Formula  Symmetry  Functional  Result
BaMgSnTe3  P2_1/m, monoclinic  r2SCAN+rVV10  hole effective mass along [010] 0.32 m_e; hole eff. mass (2° from a) 0.50 m_e; hole effective mass at 2° from the normal to the ab plane 11 m_e
Ta2Co2Rh  P4/mbm, tetragonal  r²SCAN  volume scaling exponent of the magnetic moment 7.11; modulus of hydrostatic compression 239 GPa
GeVF4  Pmn2_1, orthorhombic  r2SCAN+U  F 2p PDOS per atom integrated over occupied states 5.6; F 2p-band center vs. VBM (occupied states) -6.28 eV
Ba3PaPu2O9  C2/m, monoclinic  r2SCAN shifted to the HSE06 gap  n (λ = 589 nm, E at 45° to a) 2.78; RI at 589 nm (45° from the c axis) 2.27; index of refraction for b-polarized light (589 nm) 2.30